orthorhombic (Pca2_1) Hf0.5Zr0.5O2(001) ferroelectric capacitor with W(110) electrodes at zero bias, N = 8 cation planes, ordered alloy, bcc W strained to the film, abrupt monodomain model, polarization counted from cubic fluorite, pointing away from the bottom interface, one added O between cation planes 1 and 2 counted up from the bottom, one per 79 Å², neutral supercell
functional: r2SCAN+rVV10
remark: not checked against measurements
distance from the added O to the nearest Zr (after relaxation): 2.08 Å
distance from the added O to the nearest O (after relaxation): 2.23 Å
distance from the added O to the nearest Hf (after relaxation): 2.01 Å